LiCu3In2 in P-3m1 by PET-MAD-S 1.6 (machine-learned potential) -> lowest optical phonon frequency at Γ (imaginary shown as negative) 41.39 cm⁻¹
MgSnO2 in Pm, under 7.5 GPa by PBE+D3(BJ) -> calculated band gap 0.9 eV